Within r2SCAN, the (11$\bar{2}$0) facet of Zr$_{2}$AlC MAX phase (film thickness 6.6 Å) is found to have a D(E) averaged from about 0.2 eV below to about 0.2 eV above E$_{F}$ of 0.606 states/eV per atom.
Within optB88-vdW, an atomically thin sheet of GeBiSbTe4 (#160) (1 monolayer) (remark: doubtful) is found to have an IP of 5.21 eV.
Within LDA, the Pt-Cu compound PtCu (R$\bar{3}$m, no. 166) is found to have a formation enthalpy of -0.07 eV/atom.
Within rVV10, the (110) facet of Hf-Ru-Ni compound Hf$_{2}$RuNi (Fm$\bar{3}$m, no. 225) (film thickness 6.8 Å) is found to have a D(E) averaged from about 0.2 eV below to about 0.2 eV above E$_{F}$ of 0.842 states/eV per atom.
anti-Ruddlesden-Popper Sr$_{4}$Sb$_{2}$O (I4/mmm, no. 139) was studied in HSE06@PBE, where its calculated E$_{g}$^dir equals 1.749 eV.
A sheet of ordered PtS$_{0.5}$Se$_{1.5}$ (P2/m, no. 10) (1L nanosheet) was studied in r²SCAN+D3(BJ), where its calculated band gap equals 1.65 eV.
A $\mathrm{Nb_{Ti}}$ center in LiLaTi$_{2}$O$_{6}$ (lithium lanthanum titanium oxide) (Pmm2, no. 25) (1 out of 8) was studied in r2SCAN (remark: doubtful: the moment doesn't fit the electron count, so bands are partly filled on this k-mesh), where its total spin magnetic moment of the cell equals 0.555 μ_B and its largest local magnetic moment (spin contribution) equals 0.062 μ_B.
A neutral $\mathrm{As_{Pd}}$ center in SrPd$_{2}$As$_{2}$ (strontium palladium arsenide) (I4/mmm, no. 139) (25-atom supercell) was studied in PBE, where its D(E) averaged from about 0.4 eV below to about 0.4 eV above E$_{F}$ equals 0.413 states/eV per atom.
Within HSE06@PBE, the (001) facet of scheelite SrWO$_{4}$ (I4$_{1}$/a, no. 88) (film thickness 8.9 Å) is found to have an IP of 8.43 eV.
A neutral $\mathrm{S_{Sn}}$ center in NbSnS$_{2}$Se$_{2}$ (P3m1, no. 156) (24-site supercell, all Δμ = 0 relative to the elemental phases) was studied in PBE+D3(BJ), where its formation enthalpy equals 1.98 eV.
The (100) surface of TiPtSi2 (Pmn21) (6.0 Å film) was studied in RPBE, where its D(E) averaged from about 0.2 eV below to about 0.2 eV above E$_{F}$ equals 0.609 states/eV per atom.
Within vdW-DF-cx, a sheet of Pt$_{3}$Se$_{4}$Te$_{2}$ (P3m1, no. 156) (1L nanosheet) is found to have a calculated band gap of 0.00 eV.
Within Stillinger-Weber (force field), CdHg2Zn2Te5 (Cm) is found to have a Hill shear modulus of 17.77 GPa, a Hill Young's modulus E$_{H}$ of 47.33 GPa, a ν$_{VRH}$ of 0.332, a v$_{L}$ (polycrystal) of 3.230 km s⁻¹, a polycrystalline shear wave velocity of 1.622 km s⁻¹ and a Debye temperature derived from elastic moduli of 171.4 K.
The (001) facet of B20 RhGe (P2$_{1}$3, no. 198) (film thickness 4.9 Å) was studied in r2SCAN, where its E$_{vac}$ − E$_{F}$ equals 4.55 eV.
NbV$_{2}$C$_{3}$ (niobium vanadium carbide) (Immm, no. 71) was studied in PET-MAD-S 1.6 (machine-learned potential), where its compression modulus equals 249 GPa.
The (10$\bar{1}$0) facet of wurtzite CdSe (P6$_{3}$mc, no. 186) (film thickness 3.7 Å) was studied in PBE, where its IP equals 5.53 eV. Measurements on CdSe (wurtzite, P63mc) find an ionisation energy of 6.62 eV (photothreshold).
A sheet of Bi3SbTe3Se3 was studied in PBE (remark: doubtful: it includes the strain energy of another functional's geometry), where its ΔE$_{mix}$ vs. isostructural 2D Bi$_{3}$SbTe$_{6}$ and 2D Bi$_{3}$SbSe$_{6}$ equals 11.14 meV/atom.
A sheet of HgGeCl$_{6}$ was studied in PBEsol, where its formation enthalpy equals -0.78 eV/atom.
A $\mathrm{Sn_{Sb}}$ center in sudburyite (PdSb) (P6$_{3}$/mmc, no. 194) (1 out of 16) was studied in LDA, where its unit-cell edge length a equals 4.061 Å, its length of lattice vector c equals 5.525 Å, its doped-site bond distance d$_{avg}$, averaged over the 6 nearest neighbours equals 2.725 Å and its relative change in volume per atom equals -0.303 %.
A $\mathrm{P_{Si}}$ center in Si$_{4}$GeC$_{3}$ (P$\bar{4}$3m, no. 215) (dopant: P, 25%) was studied in PBEsol, where its D(E) averaged from about 0.4 eV below to about 0.4 eV above E$_{F}$ equals 0.147 states/eV per atom.
LuFeGaO$_{4}$ (lutetium iron gallium oxide) (Cm, no. 8) was studied in vdW-DF (remark: doubtful), where its D(E) averaged from about 0.4 eV below to about 0.4 eV above E$_{F}$ equals 0.413 states/eV per atom and its spin polarisation of the electronic states near the Fermi level equals -93.85 %.
Within PBE, Sc$_{2}$AlBiO$_{6}$ (scandium aluminum bismuth oxide) (R3, no. 146) is found to have a volume of 11.9 Å³ per atom.
The (110) facet of chalcopyrite AgAlSe$_{2}$ (film thickness 8.4 Å) was studied in HSE06@PBE, where its E$_{vac}$ − E$_{CBM}$ equals 3.74 eV.
Mo substituting for Hf (site 2 of 3) in HfTaCN (P1) (1 in 6) was studied in r²SCAN+SOC (remark: doubtful: it includes the strain energy of another functional's geometry), where its substitution energy E$_{sub}$ equals 2.36 eV.
Within PBE, the (11$\bar{2}$0) facet of PbSnSeTe (R3m, no. 160) (film thickness 4.4 Å) is found to have an IP of 4.61 eV.
In2AsN (P-4m2) was studied in PBE, where its mass density equals 5.982 g/cm³, its average nearest-neighbor distance ⟨d$_{NN}$⟩ equals 2.360 Å, its avg. distance from As to its 4 NNs equals 2.604 Å and its avg. distance from N to its 4 NNs equals 2.278 Å.
potassium lutetium tetrafluoride (R-3m) was studied in PBE, where its volume equals 16.1 Å³ per atom.
Within MACE-MPA-0 (machine-learned potential), the (11$\bar{2}$0) facet of Ga$_{2}$AlN$_{3}$ (gallium aluminum nitride) (P3m1, no. 156) (film thickness 4.7 Å) is found to have a surface energy per unit area of 1.79 J/m².
The (010) facet of TaNbO$_{5}$ (tantalum niobium oxide) (Cm, no. 8) (film thickness 3.9 Å) was studied in PBE, where its E$_{vac}$ − E$_{CBM}$ equals 3.97 eV.
A neutral Y-on-Sc antisite in YScAlN3 (P3m1) (24-atom cell, from the pure elements) was studied in LDA (remark: doubtful: it includes the strain energy of another functional's geometry), where its formation enthalpy equals 0.52 eV.
Within r²SCAN+rVV10, N substituting for O in stishovite (SiO2) (P42/mnm) (1 in 16) is found to have a total spin magnetic moment of the cell of 1 μ_B and a largest local magnetic moment (spin contribution) of 0.593 μ_B.
Within LDA, the (110) surface of L10 NiFe (P4/mmm) (10.7 Å film) is found to have a magnetic moment per atom of 1.66 μ_B/atom.